Simulation summary

HSE06 hybrid DFT run on atomic fluorine adsorbed on suspended monolayer 2H-MoS2 subjected to 4% equibiaxial tension (remark: such sites, shapes and spins missed their lab check) finished: vertical height of F above the outermost atomic layer of the monolayer, charge state -1 = 1.61 Å, net Bader charge of F in the -1 charge state = -0.75 e